First-principles data

SCAN0 gives monoclinic ordered Ga0.75Al0.125In0.125As0.75Sb0.25 (Pm) (remark: doubtful: it includes the strain energy of another functional's geometry) a mixing energy relative to Ga3AlAs3Sb and Ga3InAs3Sb in the R3m structure of -2.824 meV/atom.